DLPNO-CCSD(T)/CBS//B3LYP-D4 plus ωB97M-V/SMD solvation predicts that the aqueous cleavage of the Si-O bond of Si(OH)2-O in the ring Si(OH)2O(SiH2O) (a cluster model of strained SiO2) by OH⁻ (3 further explicit waters, etchant at 1 mol/L, associative path) (remark: this method missed its lab check; the change with temperature is unreliable) has a decadic logarithm of the Eyring–Polanyi rate per bond in s⁻¹ at 80 °C with etchant at 1 mol dm⁻³ of 5.7.
ωB97M-V/C-PCM//B3LYP-D4 gives Ge–Ge scission by F⁻ in aqueous media (germanium modeled as the GeH(OH)2–GeH3 cluster) (3 added explicit waters, c(etchant) = 1 mol/L, along the associative path) (remark: this method missed its lab check; the change with temperature is unreliable; ωB97M-V's barriers for Ge and SiGe are far above those from measured etch rates) a decadic logarithm of the Eyring–Polanyi rate per bond in s⁻¹ at 80 °C with etchant at 1 mol dm⁻³ of -2.7.
ωB97M-V/C-PCM//B3LYP-D4 predicts that the oxidative attack of peracetic acid on the Ge–Sn bond of GeF3–SnH3 (a cluster mimicking GeSn) in aqueous medium (reactants plus 3 explicit H2O, etchant conc. 1 M, multistep oxidative route) (remark: this method missed its lab check; the change with temperature is unreliable) has a decadic logarithm of the Eyring–Polanyi rate per bond in s⁻¹ at 80 °C with etchant at 1 mol dm⁻³ of 1.4.
DLPNO-CCSD(T)/CBS//B3LYP-D4 plus ωB97M-V/SMD solvation predicts that Si–Ge bond cleavage in Si(GeH3)(OH)2-GeH3 (a cluster model of SiGe) by HF2⁻ in aqueous solution (no further explicit waters, etchant at 1 mol/L, associative path) (remark: this method missed its lab check; the change with temperature is unreliable; with so few waters the separated reactants lie too high, so the etchant seems too reactive; ωB97M-V's barriers for Ge and SiGe are far above those from measured etch rates) has a decadic logarithm of the Eyring–Polanyi rate per bond in s⁻¹ at 80 °C with etchant at 1 mol dm⁻³ of 6.4.
ωB97M-V/C-PCM//B3LYP-D4 predicts that the aqueous cleavage of the Sn-O bond of Sn(CH3)(OH)2-OSn(OH)2CH3 (a cluster model of a tin-oxo resist) by water (3 further explicit waters, in pure water, hydrolysis) (remark: this method missed its lab check; the change with temperature is unreliable; the metal has fewer neighbors than in many solids, so may react far more easily than its film; the metal may hold too few waters; ωB97M-V's barriers on metals are below measured ones; forms with a further bridge, which can be much lower, were left out) has a log10 of the per-bond transition state theory rate in s⁻¹ at 80 °C in pure H2O of 8.5 and a log10 of the per-bond transition state theory rate in s⁻¹ at 160 °C in pure H2O of 7.6.
LC-ωPBE-D3(BJ)/SMD//B3LYP-D4 gives the aqueous oxidation of the Ge-Si bond of GeH-Si at a corner of a ten-atom cage cut from silicon and capped with H, as on a (111) face, with Si elsewhere (a cluster model of SiGe) by H2O2 (reactants plus 3 explicit H2O, etchant conc. 1 M, multistep oxidative route) (remark: this method missed its lab check; the change with temperature is unreliable; ωB97M-V's barriers for Ge and SiGe are far above those from measured etch rates) a decadic logarithm of the Eyring–Polanyi rate per bond in s⁻¹ at 80 °C with etchant at 1 mol dm⁻³ of -10.5.
r²SCAN-D4/SMD//B3LYP-D4 gives the reaction of Ti(OH)3-NH2 (a model cluster for the oxidized titanium nitride surface) with H2O2 in water that breaks the Ti–N bond without O–O cleavage (microsolvated by 3 extra waters, 1 mol/L etchant, metal binds the entering ligand first) (remark: this method missed its lab check; the change with temperature is unreliable; the metal has fewer neighbors than in many solids, so may react far more easily than its film; the metal may hold too few waters; ωB97M-V's barriers on metals are below measured ones) a decadic logarithm of the Eyring–Polanyi rate per bond in s⁻¹ at 80 °C with etchant at 1 mol dm⁻³ of 5.5.
r²SCAN-D4/SMD//B3LYP-D4 predicts that the oxidation by aqueous H2O2 of the Si-Si bond at a (100)-like Si(OH)2-Si edge site of the H-terminated Si10 cage model of silicon (reactants plus 3 explicit H2O, etchant conc. 1 M, multistep oxidative route) (remark: this method missed its lab check; the change with temperature is unreliable) has a decadic logarithm of the Eyring–Polanyi rate per bond in s⁻¹ at 80 °C with etchant at 1 mol dm⁻³ of 3.2.
PBE0-D3(BJ)/SMD//B3LYP-D4 gives the reaction in which H2O2 oxidizes the Si-Si bond of the silicon model cluster SiF3-Si(SiH3)3 in water (reactants plus 3 explicit H2O, etchant conc. 1 M, multistep oxidative route) (remark: this method missed its lab check; the change with temperature is unreliable) a decadic logarithm of the Eyring–Polanyi rate per bond in s⁻¹ at 80 °C with etchant at 1 mol dm⁻³ of 5.0.
ωB97M-V/C-PCM//B3LYP-D4 gives the aqueous cleavage of the Si-O bond of Si(CH3)3-OSi(OH)3 (a cluster model of a silylated oxide or low-k film) by water (3 additional explicit water molecules, pure water, direct pathway without an adduct) (remark: this method missed its lab check; the change with temperature is unreliable) a log10 of the per-bond transition state theory rate in s⁻¹ at 80 °C in pure H2O of -11.8 and a log10 of the per-bond transition state theory rate in s⁻¹ at 160 °C in pure H2O of -8.7.
PBE0-D3(BJ)/SMD//B3LYP-D4 predicts that the reaction in which H2O2 oxidizes the Si-Si bond of the silicon model cluster Si(OH)2F-SiH3 in water (reactants plus 3 explicit H2O, etchant conc. 1 M, multistep oxidative route) (remark: this method missed its lab check; the change with temperature is unreliable) has a decadic logarithm of the Eyring–Polanyi rate per bond in s⁻¹ at 80 °C with etchant at 1 mol dm⁻³ of 1.4.
ωB97M-V/C-PCM//B3LYP-D4 predicts that Si–Ge bond cleavage in SiH(GeH3)F-GeH3 (a cluster model of SiGe) by OH⁻ in aqueous solution (3 added explicit waters, c(etchant) = 1 mol/L, along the associative path) (remark: this method missed its lab check; the change with temperature is unreliable; rough, as its top isn't a saddle; ωB97M-V's barriers for Ge and SiGe are far above those from measured etch rates) has a decadic logarithm of the Eyring–Polanyi rate per bond in s⁻¹ at 80 °C with etchant at 1 mol dm⁻³ of 6.0.
LC-ωPBE-D3(BJ)/SMD//B3LYP-D4 predicts that Sn–O bond cleavage in Sn(OH)3-OSn(OH)3 (a cluster model of SnO2) by HF2⁻ in aqueous solution (1 further explicit water, etchant at 1 mol/L, a path on which the metal first binds the new group) (remark: this method missed its lab check; the change with temperature is unreliable; the metal has fewer neighbors than in many solids, so may react far more easily than its film; the metal may hold too few waters; with so few waters the separated reactants lie too high, so the etchant seems too reactive; ωB97M-V's barriers on metals are below measured ones; forms with a further bridge, which can be much lower, were left out) has a decadic logarithm of the Eyring–Polanyi rate per bond in s⁻¹ at 80 °C with etchant at 1 mol dm⁻³ of 6.1.
ωB97M-V/C-PCM//B3LYP-D4 predicts that the aqueous oxidation of the Si-H bond of SiH(SiH3)2-H (a cluster model of silicon) by HO2⁻ (3 further explicit waters, etchant at 1 mol/L, multistep oxidation) (remark: this method missed its lab check; the change with temperature is unreliable; probably too high, as this functional overestimates saddles with a long O-O bond) has a decadic logarithm of the Eyring–Polanyi rate per bond in s⁻¹ at 80 °C with etchant at 1 mol dm⁻³ of -0.1.
ωB97M-V/C-PCM//B3LYP-D4 gives the wet-etch step in which H3PO4 in water breaks the Si-N bond of the SiCN cluster model Si(OH)3-NHSi(CH3)3 (3 added explicit waters, c(etchant) = 1 mol/L, along the associative path) (remark: this method missed its lab check; the change with temperature is unreliable; ωB97M-V's Si-N barriers are far below those from measured etch rates) a decadic logarithm of the Eyring–Polanyi rate per bond in s⁻¹ at 80 °C with etchant at 1 mol dm⁻³ of 8.4 and a decadic logarithm of the Eyring–Polanyi rate per bond in s⁻¹ at 160 °C with etchant at 1 mol dm⁻³ of 7.1.
LC-ωPBE-D3(BJ)/SMD//B3LYP-D4 predicts that the aqueous cleavage of the Hf-O bond of Hf(OH)3-OAl(OH)2(H2O) (a cluster model of doped or mixed HfO2) by HF with H3O⁺ (3 further explicit waters, etchant at 1 mol/L, its parts already together, a path on which the metal first binds the new group) (remark: this method missed its lab check; the change with temperature is unreliable; the metal has fewer neighbors than in many solids, so may react far more easily than its film; the metal may hold too few waters; ωB97M-V's barriers on metals are below measured ones; forms with a further bridge, which can be much lower, were left out) has a log10 of the reaction rate per bond in 1/s from the Eyring equation at 80 °C with the preassociated etchant complex at 1 M of 6.3.